First-principles data

| compound | space group | functional | formation energy [eV per atom] |
|---|---|---|---|
| orthorhombic Sr2Zn2Al | Immm, No. 71 | GGA-PBEsol | -0.2 |